First-principles data

We ran rev-vdW-DF2 on a 6-layer WS2 with stacking sequence AbA-BcB-AbA-BcB-CaC-AbA (sites lettered from the bottom, anions in capitals) (remark: not checked against measurements) and found that its ⟨φ⟩_2 − ⟨φ⟩_1 (layer averages of the electrostatic potential at the atoms, numbered from the lowest layer) is -51.4 mV, its ⟨φ⟩_3 − ⟨φ⟩_2 (layer averages of the electrostatic potential at the atoms, numbered from the lowest layer) is 60.0 mV, its ⟨φ⟩_4 − ⟨φ⟩_3 (layer averages of the electrostatic potential at the atoms, numbered from the lowest layer) is -60.7 mV, its ⟨φ⟩_5 − ⟨φ⟩_4 (layer averages of the electrostatic potential at the atoms, numbered from the lowest layer) is -61.2 mV and its ⟨φ⟩_6 − ⟨φ⟩_5 (layer averages of the electrostatic potential at the atoms, numbered from the lowest layer) is -68.8 mV.
When a 4-layer stack of MoSi2N4 in AbBcBbA CaAbAaC AbBcBbA BcCaCcB stacking (sites lettered from the bottom, anions in capitals) is calculated with optB86b-vdW (remark: not checked against measurements), the ⟨φ⟩_2 − ⟨φ⟩_1 (layer averages of the electrostatic potential at the atoms, numbered from the lowest layer) is -131.0 mV, the ⟨φ⟩_3 − ⟨φ⟩_2 (layer averages of the electrostatic potential at the atoms, numbered from the lowest layer) is 135.2 mV and the ⟨φ⟩_4 − ⟨φ⟩_3 (layer averages of the electrostatic potential at the atoms, numbered from the lowest layer) is 134.2 mV.